Computed values

rVV10 predicts that TiMo3S5Te3 (P3m1) has a density of states within about 0.4 eV of the Fermi level of 0.314 states/eV per atom, a shear modulus (Hill average) of 24.51 GPa, a Young's modulus (Hill average) of 62.74 GPa, an elastic constant C11 of 131.2 GPa, an elastic constant C12 of 49.13 GPa and an elastic constant C13 of 14.20 GPa.

r2SCAN+SOC predicts that CuAgB2Se4 (P-1) has a density of states within about 0.4 eV of the Fermi level of 0.187 states/eV per atom.